Crystal & System & Theory & Remark & Result \\
\hline
amorphous SiO2 with 4.1 OH per nm², carrying the product of O-H* + Ru(dmpd)2 → O-Ru(dmpd)* + Hdmpd & reaction Ru(dmpd)* + H2 → RuH* + Hdmpd, 1.45 nm² cell, gas at 10 Pa & transition-state theory on r2SCAN+rVV10 & not checked against measurements; a spin crossing wasn't calculated; one patch of a glass that a learned potential made; the precursor's own reaction is doubtful; the slab has a lower form & activation energy of the reaction from the adsorbed state, from the local Arrhenius slope at 250 °C 0.33 eV; log₁₀ of the Arrhenius prefactor for the surface reaction starting from the adsorbed state, in s⁻¹, at 250 °C 13.2; log10 of the rate constant from the adsorbed state in s⁻¹ at 250 °C 10.0; log10(k_−1/s⁻¹) for the reverse step at 250 °C 12.3; log10 of the site-normalized forward reaction rate in s⁻¹ at 250 °C, treating the reaction as irreversible 4.4 \\
amorphous Si$_3$N$_4$ with 4.3×10¹⁴ cm⁻² NH$_2$ and 4.3×10¹⁴ cm⁻² NH & reaction N-H* + Hf(NEtMe)4 → N-Hf(NEtMe)3* + HNEtMe (Hf(NEtMe)4 = tetrakis(ethylmethylamido)hafnium), 2.33 nm² cell, gas at 10 Pa & transition-state theory on ωB97M-V//r2SCAN+rVV10 & r2SCAN+rVV10 missed its lab check on sticking probabilities; its edge-sharing tetrahedra may be unusually reactive; one patch of a glass that a learned potential made; the slab has a lower form & activation energy of the reaction from the adsorbed state, from the local Arrhenius slope at 250 °C 0.49 eV; log10 of the rate constant from the adsorbed state in s⁻¹ at 250 °C 7.8; log10(k_−1/s⁻¹) for the reverse step at 250 °C 7.8; log10 of the reaction probability per impingement at T = 250 °C -1.3 \\
pristine Ru(0001) & reaction Zr(NMe2)4 → C8H23N4Zr* + H* (by C-H scission; Zr(NMe2)4 = tetrakis(dimethylamido)zirconium), 1.01 nm² cell, gas at 10 Pa & transition-state theory on rev-vdW-DF2//r2SCAN+rVV10 & this method missed its lab check on sticking probabilities; crowded by its periodic images & activation energy of the reaction from the adsorbed state, from the local Arrhenius slope at 250 °C 0.29 eV; log10 of the rate constant from the adsorbed state in s⁻¹ at 250 °C 10.4; log10(k_−1/s⁻¹) for the reverse step at 250 °C 4.8; log10 of the reaction probability per impingement at T = 250 °C 0.0 \\
bare TiN(100) & reaction Mo(MeCp)(CO)2(NO) → O* + C8H7MoNO2* (Mo(MeCp)(CO)2(NO) = dicarbonyl(methylcyclopentadienyl)(nitrosyl)molybdenum) at a full inhibitor layer of bis(dimethylamino)dimethylsilane (bound by SiMe2(NMe2)2 → SiC4H12N* + C2H6N*; 1.1 per nm²), less one molecule per cell,, 1.78 nm² cell, gas at 10 Pa & transition-state theory on r2SCAN+rVV10 & not checked against measurements; an unconfirmed saddle; its electronic state is in doubt; with estimated vibrations & activation energy of the reaction from the adsorbed state, from the local Arrhenius slope at 250 °C 0.50 eV; log₁₀ of the Arrhenius prefactor for the surface reaction starting from the adsorbed state, in s⁻¹, at 250 °C 13.1; log10 of the rate constant from the adsorbed state in s⁻¹ at 250 °C 8.3; log10(k_−1/s⁻¹) for the reverse step at 250 °C 3.8; log10 of the reaction probability per impingement at T = 250 °C 0.0 \\
non-crystalline HfO$_2$ with 6.7 surface OH groups per square nanometer & reaction O-H* + BCl3 → O-BCl2* + HCl, 1.19 nm² cell, gas at 10 Pa & transition-state theory on rev-vdW-DF2//r2SCAN+rVV10 & this method missed its lab check on sticking probabilities; includes a surface proton's move; one patch of a glass that a learned potential made; the products lie above the transition state; the saddle covers only an earlier part of the step; with estimated vibrations & activation energy of the reaction from the adsorbed state, from the local Arrhenius slope at 250 °C 0.34 eV; log10 of the rate constant from the adsorbed state in s⁻¹ at 250 °C 9.9 \\
bare W(110) & reaction Mo(C6H6)2 → C12H11Mo* + H* (by C-H scission) at a full inhibitor layer of bis(dimethylamino)dimethylsilane (bound by SiMe2(NMe2)2 → SiC4H12N* + C2H6N*; 1.3 per nm²), 1.48 nm² cell, gas at 10 Pa & transition-state theory on rev-vdW-DF2//r2SCAN+rVV10 & not checked against measurements; the inhibitors move aside, over an unknown barrier; with estimated vibrations & activation energy of the reaction from the adsorbed state, from the local Arrhenius slope at 250 °C 0.81 eV; log10 of the rate constant from the adsorbed state in s⁻¹ at 250 °C 4.2; log10(k_−1/s⁻¹) for the reverse step at 250 °C 8.1 \\
pristine Cu(111) & reaction imidazole → C3H3N2* + H* (by C-H scission), 0.88 nm² cell, gas at 10 Pa & transition-state theory on r2SCAN+rVV10 & this method missed its lab check on sticking probabilities & activation energy of the reaction from the adsorbed state, from the local Arrhenius slope at 250 °C 0.90 eV; log₁₀ of the Arrhenius prefactor for the surface reaction starting from the adsorbed state, in s⁻¹, at 250 °C 12.5; log10 of the rate constant from the adsorbed state in s⁻¹ at 250 °C 3.8; log10(k_−1/s⁻¹) for the reverse step at 250 °C 3.3; log10 of the reaction probability per impingement at T = 250 °C -3.9 \\
non-crystalline InGaZnO$_4$ with 6.9 surface OH groups per square nanometer & reaction aniline → NHPh* + H* (by N-H scission), 1.16 nm² cell, gas at 10 Pa & transition-state theory on ωB97M-V//r2SCAN+rVV10 & r2SCAN+rVV10 missed its lab check on sticking probabilities; one patch of a glass that a learned potential made; the slab has a lower form; with estimated vibrations & activation energy of the reaction from the adsorbed state, from the local Arrhenius slope at 250 °C 0.56 eV; log10 of the rate constant from the adsorbed state in s⁻¹ at 250 °C 7.9; log10(k_−1/s⁻¹) for the reverse step at 250 °C 6.3; log10 of the site-normalized forward reaction rate in s⁻¹ at 250 °C, treating the reaction as irreversible 4.3 \\
m-ZrO$_2$($\bar{1}$11) hydroxylated with 4.5 bridging OH nm⁻² & reaction [C4H11O3P]* + Ru(tmm)(CO)3 → [C4H11O3P]Ru(tmm)(CO)2* + CO (Ru(tmm)(CO)3 = tricarbonyl(trimethylenemethane)ruthenium) at a full inhibitor layer of butylphosphonic acid (bound by BuPO3H2 + OH* → PC4H10O3* + H2O; 4.5 per nm²), 1.33 nm² cell, gas at 10 Pa & transition-state theory on optB88-vdW//r2SCAN+rVV10 & not checked against measurements; an unconfirmed saddle; the reference layer relaxed to a lower form; with estimated vibrations & activation energy of the reaction from the adsorbed state, from the local Arrhenius slope at 250 °C 2.04 eV; log10 of the rate constant from the adsorbed state in s⁻¹ at 250 °C -6.4; log10(k_−1/s⁻¹) for the reverse step at 250 °C 10.2; log10 of the reaction probability per impingement at T = 250 °C -20.7 \\
non-crystalline Al$_2$O$_3$ with 7.2 surface OH groups per square nanometer & reaction O-H* + AlMe3 → O-AlMe2* + CH4 (AlMe3 = trimethylaluminium) at a full inhibitor layer of bis(dimethylamino)dimethylsilane (bound by SiMe2(NMe2)2 + H* → SiC4H12N* + C2H7N; 1.8 per nm²), less one molecule per cell,, 1.11 nm² cell, gas at 10 Pa & transition-state theory on HSE06-D3(BJ)//r2SCAN+rVV10 & not checked against measurements; one patch of a glass that a learned potential made; the slab has a lower form; with estimated vibrations & activation energy of the reaction from the adsorbed state, from the local Arrhenius slope at 250 °C 0.83 eV; log10 of the rate constant from the adsorbed state in s⁻¹ at 250 °C 5.2; log10(k_−1/s⁻¹) for the reverse step at 250 °C -7.8; E$_a$,des of the gaseous product at 250 °C (Arrhenius) 0.18 eV; log10 of the desorption rate constant of the gaseous product in s⁻¹ at 250 °C 11.4; log10 of the reaction probability per impingement at T = 250 °C 0.0 \\
Si(110), with one H on each top Si atom & reaction Si-H* + aniline → Si-NHPh* + H2, 1.25 nm² cell, gas at 10 Pa & transition-state theory on optB88-vdW//r2SCAN+rVV10 & r2SCAN+rVV10 missed its lab check on sticking probabilities; with estimated vibrations & activation energy of the reaction from the adsorbed state, from the local Arrhenius slope at 250 °C 2.08 eV; log10 of the rate constant from the adsorbed state in s⁻¹ at 250 °C -8.5; log10(k_−1/s⁻¹) for the reverse step at 250 °C -7.9; log10 of the reaction probability per impingement at T = 250 °C -20.2 \\